Computed values

According to vdW-DF2, GaAgPdPt (space group P4mm) has a density of states N(E) averaged over approximately EF ± 0.2 eV of 0.319 states/eV per atom and a mean magnitude of the group velocity on the Fermi surface of 7.708 10⁵ m/s. According to DFT (r2SCAN), Al5Cu3NiPt (space group P4mm) has a density of states N(E) averaged over approximately EF ± 0.2 eV of 0.217 states/eV per atom, an isotropic shear modulus μ (Hill approximation) of 59.25 GPa, a Hill-averaged Young's modulus of 157.6 GPa, an elastic tensor component C11 of 189.2 GPa, an elastic tensor component C12 of 121.1 GPa and an elastic tensor component C13 of 146.3 GPa. According to DFT (PBEsol), Mg4Pd3Cd (space group R-3m) (on the lattice of Mg4Pd3Zn) has a density of states N(E) averaged over approximately EF ± 0.2 eV of 0.352 states/eV per atom, an isotropic shear modulus μ (Hill approximation) of 34.72 GPa, a Hill-averaged Young's modulus of 94.04 GPa, an elastic tensor component C11 of 180.6 GPa, an elastic tensor component C12 of 82.11 GPa and an elastic tensor component C13 of 62.09 GPa. According to vdW-DF2, FeSi (space group P21/c) has a density of states N(E) averaged over approximately EF ± 0.2 eV of 0.902 states/eV per atom, a spin polarisation in the vicinity of the Fermi level of -37.36 % and a largest local magnetic moment (spin contribution) of 0.906 μ_B. At the DFT (LDA) level, tetragonal RuTa ((100) plane strained biaxially by +0.5%) shows a density of states N(E) averaged over approximately EF ± 0.2 eV of 1.002 states/eV per atom, a mean magnitude of the group velocity on the Fermi surface of 5.035 10⁵ m/s, a strain energy per atom of 0.843 meV/atom and a direction-averaged in-plane stress σip (positive for tension) of 1.932 GPa. At the DFT (r2SCAN) level, Cr2C (space group I4/mcm) shows a density of states N(E) averaged over approximately EF ± 0.2 eV of 0.792 states/eV per atom. According to DFT (r2SCAN), Gd2B3C2 (space group Cmmm) (+0.75% uniaxial strain along [001]) has a density of states N(E) averaged over approximately EF ± 0.2 eV of 0.258 states/eV per atom, a spin polarisation in the vicinity of the Fermi level of 4.88 % and a largest local magnetic moment (spin contribution) of 6.841 μ_B. At the DFT (PBEsol) level, NbBaAs2 (space group R-3m) (lattice parameters set to BaNbP2 values) shows a density of states N(E) averaged over approximately EF ± 0.2 eV of 0.569 states/eV per atom and a mean magnitude of the group velocity on the Fermi surface of 3.937 10⁵ m/s. At the DFT (LDA) level, VZnGa2 (space group I-4m2) (+1.2% uniaxial strain along [001]) shows a density of states N(E) averaged over approximately EF ± 0.2 eV of 0.458 states/eV per atom, a mean magnitude of the group velocity on the Fermi surface of 3.863 10⁵ m/s, a strain energy per atom of 1.258 meV/atom and a uniaxial tensile stress (negative in compression) of 2.628 GPa. According to DFT (PBEsol), SnNiBaGe2 (space group I4mm) has a density of states N(E) averaged over approximately EF ± 0.2 eV of 0.384 states/eV per atom. According to DFT (r2SCAN), Cr6RuPd (space group Pm-3) has a density of states N(E) averaged over approximately EF ± 0.2 eV of 1.114 states/eV per atom. According to DFT (PBEsol), AlNi4Y2Ge3 (space group P-4m2) (+1.5% [100] uniaxial strain) has a density of states N(E) averaged over approximately EF ± 0.2 eV of 0.604 states/eV per atom, a strain energy per atom of 1.667 meV/atom and a uniaxial tensile stress (negative in compression) of 2.136 GPa. According to TM, VKCs2Cl6 (space group Fm-3m) (remark: doubtful: the average over energy may be far from the value at the Fermi level itself, and can even change the other way) has a density of states N(E) averaged over approximately EF ± 0.2 eV of 0.777 states/eV per atom. At the SOGGA level, Sb6TeSe3 (space group Pm) shows a density of states N(E) averaged over approximately EF ± 0.2 eV of 0.456 states/eV per atom. According to hybrid DFT (HSE06), Bi3Al3Pd (space group I4mm) (remark: doubtful) has a density of states N(E) averaged over approximately EF ± 0.2 eV of 0.473 states/eV per atom. At the LAK level, IrCo2Nb (space group Fm-3m) (lattice parameters set to NbCo2Al values) shows a density of states N(E) averaged over approximately EF ± 0.2 eV of 0.877 states/eV per atom, a mean magnitude of the group velocity on the Fermi surface of 3.495 10⁵ m/s, a spin polarisation in the vicinity of the Fermi level of -19.87 % and a largest local magnetic moment (spin contribution) of 2.072 μ_B. At the hybrid DFT (HSE06) level, Ga2Sr6O (space group Fm-3m) shows a density of states N(E) averaged over approximately EF ± 0.2 eV of 1.033 states/eV per atom, an elastic tensor component C11 of 20.39 GPa, an elastic tensor component C12 of 30.60 GPa and an elastic tensor component C44 of 22.61 GPa. At the DFT (r2SCAN) level, LaNiAl (space group P-62m) (+1.6% biaxial strain in the (0001) plane) shows a density of states N(E) averaged over approximately EF ± 0.2 eV of 0.742 states/eV per atom, a strain energy per atom of 2.520 meV/atom and a direction-averaged in-plane stress σip (positive for tension) of 1.108 GPa. At the DFT (PBEsol) level, YGe (space group F-43m) shows a density of states N(E) averaged over approximately EF ± 0.2 eV of 1.736 states/eV per atom, a mean magnitude of the group velocity on the Fermi surface of 1.996 10⁵ m/s and an E − E(Cmcm) of 1133 meV/atom. At the HISS level, SnBiCu6 (space group P-6m2) shows a density of states N(E) averaged over approximately EF ± 0.2 eV of 0.186 states/eV per atom. According to hybrid DFT (HSE06), In2CsP (space group I41/amd) has a density of states N(E) averaged over approximately EF ± 0.2 eV of 0.552 states/eV per atom. According to AM05, Sc2TaC2 (space group C2/c) (-3% biaxial strain in the (001) plane) has a density of states N(E) averaged over approximately EF ± 0.2 eV of 0.400 states/eV per atom. According to DFT (PBEsol), CuSr2O2Cl2 (space group I4/mmm) (lattice parameters set to Ca2CuO2Cl2 values) has a density of states N(E) averaged over approximately EF ± 0.2 eV of 0.112 states/eV per atom. According to SCAN, Y2Sc2BiSe3 (space group Cmmm) (on the lattice of Y2Sc2BiTe3) has a density of states N(E) averaged over approximately EF ± 0.2 eV of 0.598 states/eV per atom. At the rMS-RPBEl level, Sn4GeSiC2 (space group Pm) (+4.5% [100] uniaxial strain, lateral dimensions fixed) shows a density of states N(E) averaged over approximately EF ± 0.2 eV of 0.239 states/eV per atom. At the hybrid DFT (HSE06) level, Zr2Al3 (space group Fdd2) (-3% biaxial strain in the (001) plane) shows a density of states N(E) averaged over approximately EF ± 0.2 eV of 0.382 states/eV per atom. At the DFT (PBEsol) level, Zn3Pd5 (space group Cmmm) ((010) biaxial strain, ε∥ = +3%, ε⊥ = 0) shows a density of states N(E) averaged over approximately EF ± 0.2 eV of 0.392 states/eV per atom, a strain energy per atom of 26.49 meV/atom and a direction-averaged in-plane stress σip (positive for tension) of 9.487 GPa. According to DFT (r2SCAN), Pd6Rh2Mn (space group C2/m) (remark: not the ground state) has a density of states N(E) averaged over approximately EF ± 0.2 eV of 1.088 states/eV per atom, a spin polarisation in the vicinity of the Fermi level of -5.53 % and a largest local magnetic moment (spin contribution) of 4.174 μ_B. According to r2SCAN+D3(BJ), ZrW2S2Se4 (space group P3m1) has a density of states N(E) averaged over approximately EF ± 0.2 eV of 0.120 states/eV per atom. At the r2SCAN+rVV10 level, InCu4Ca (space group F-43m) shows a density of states N(E) averaged over approximately EF ± 0.2 eV of 0.435 states/eV per atom. At the PBEsol+SOC level, Al3Fe4Mn (space group P4/mmm) (remark: doubtful: the run may have ended in a false, metastable or unconverged electronic or spin state) shows a density of states N(E) averaged over approximately EF ± 0.2 eV of 1.131 states/eV per atom. According to MS-B86bl, Sc5Pt4Si (space group P4/mmm) (remark: doubtful) has a density of states N(E) averaged over approximately EF ± 0.2 eV of 0.463 states/eV per atom.